Calculated properties

formula	case	functional	remark	result
gas-phase dissociative ionization e⁻ + V(O)Me3 → VMe3⁺ (rearranged) + O + 2 e⁻	-	B2GP-PLYP-D3(BJ)//ωB97X-D3(BJ)	not checked against measurements	thermochemical threshold at 0 K 13.82 eV
the reaction HMe-amd* → Me-amd* + H* on Al/Sc-terminated Al3Sc(111)	HMe-amd: N,N'-dimethylacetamidine, Me-amd: N,N'-dimethylacetamidinate	harmonic transition-state theory on r2SCAN+rVV10//rev-vdW-DF2	the same calculation in rev-vdW-DF2 missed its lab check on barriers	200 °C forward rate constant, log10(k/s⁻¹) 6.9; 300 °C forward rate constant, log10(k/s⁻¹) 8.2; 400 °C forward rate constant, log10(k/s⁻¹) 9.1; log10 of the backward rate constant in site⁻¹ s⁻¹ at 300 °C and unit coverages 1.4; log10 γ at 300 °C, γ = reaction probability per gas-surface collision 0.0
a-HfO₂ with an OH site density of 6.7 sites/nm²	reaction Hf(MeCp)2Me(OMe) → Hf(MeCp)2(OMe)* + Me* (Hf(MeCp)2Me(OMe) = methoxo(methyl)bis(methylcyclopentadienyl)hafnium), slab cell with a surface area of 1.19 nm²	r2SCAN+rVV10	one patch of a glass that a learned potential made; other bonds change too	QTAIM charge of the reacting O atom at the transition state -1.32 e; QTAIM charge of the reacting C atom at the transition state -0.52 e
dissociative electron attachment to gas-phase WH₂F yielding F⁻ and WH₂	-	B2GP-PLYP-D3(BJ)//ωB97X-D3(BJ)	not checked against measurements	thermochemical threshold at 0 K 2.50 eV